DFT results

compound & space group & system & theory & remark & result & experimental value \\
\hline
Ta3Al5 & Pmmm & neutral Al vacancy (site 3 of 4), 32-atom cell, Al-rich & rSCAN & doubtful: it includes the strain energy of another functional's geometry & formation energy E_f 1.52 eV & - \\
2H-InAs & - & (10-10) facet, 11.3 Å slab & RPBE & - & ionization potential (IP) 4.85 eV & InAs (F-43m): ionisation energy = 5.42 eV \\
BAl3N4 & Pm & - & PET-OMAD-S (machine-learned potential) & - & formation energy from the elements -1.26 eV per atom & - \\
Cs2SnI6 & Fm-3m & (111) surface, 13.9 Å film & PBE & - & CBM depth below vacuum 5.25 eV & - \\